First-principles data

| Crystal | Space group | Case | Theory | Remark | Result | measured |
|---|---|---|---|---|---|---|
| rhombohedral ordered In$_{0.5}$Al$_{0.5}$Te | R$\bar{3}$m, No. 166 | - | GGA-PBE | - | mean density of states in a window of roughly ±0.4 eV centred on E$_F$ 0.245 states/eV per atom | - |
| trigonal SrMg$_2$Bi$_2$ | P$\bar{3}$m1, No. 164 | neutral Mg monovacancy, 30-atom cell, from the pure elements | MACE-MPA-0+D3(BJ) (machine-learned potential) | - | E$_{form}$ 1.73 eV | - |
| tetragonal ordered Hf$_{0.75}$Zr$_{0.25}$O$_2$ | I$\bar{4}$2m, No. 121 | neutral O monovacancy (next to 2 Hf), 24-atom cell | GGA-PBEsol | - | calculated largest gap near E$_F$ 2.559 eV; calculated E$_{LUMO}$ − E$_{HOMO}$ 1.068 eV | - |
| monoclinic Bi$_4$Sb$_2$Te$_9$ | C2/m, No. 12 | freestanding sheet, 1 layer | PBE+D3(BJ) | - | electron affinity χ 4.28 eV | - |
| AlSb | F-43m | (110) surface, 6.5 Å film | LAK | - | E$_{vac}$ − E$_{VBM}$ 4.97 eV | ionisation energy = 5.15 eV (single crystal, (110) face, photoelectric threshold) |
| Si2CGe | P3m1 | (11-20) surface, 10.4 Å film | PW91 | - | mean density of states in a window of roughly ±0.2 eV centred on E$_F$ 0.177 states/eV per atom | - |
| tetragonal ordered InSb$_{0.5}$P$_{0.5}$ | P$\bar{4}$m2, No. 115 | - | SCAN | doubtful: it includes the strain energy of another functional's geometry | mixing energy relative to InSb and InP in the F$\bar{4}$3m structure 54.77 meV atom⁻¹ | - |
| hafnon (HfSiO$_4$) | - | neutral antisite Si on the Hf sublattice, 36-atom cell, from the pure elements | r2SCAN+D3(BJ) | doubtful: it includes the strain energy of another functional's geometry | E$_{form}$ 7.40 eV | - |
| tetragonal ordered Hf$_{0.5}$Ti$_{0.5}$N | P4/mmm, No. 123 | neutral N monovacancy (next to 4 Hf and 2 Ti), 32-atom cell | GGA-PBE | - | mean density of states in a window of roughly ±0.4 eV centred on E$_F$ 0.437 states/eV per atom | - |
| orthorhombic NbPSe | Immm, No. 71 | (001) face, 12.4 Å film | DFT-LDA | - | workfunction 5.15 eV | - |
| cubic HfTa$_3$C$_4$ | Pm$\bar{3}$m, No. 221 | neutral antisite Ta on the Hf sublattice, 32-atom cell | r²SCAN | - | avg. 1NN radial relaxation around the defect (+ outward, − inward) -0.017 Å; maximum host-atom displacement 0.017 Å | - |
| trigonal Li$_2$SnF$_6$ | P$\bar{3}$1m, No. 162 | - | GGA-PBE | - | formation energy -2.73 eV per atom | - |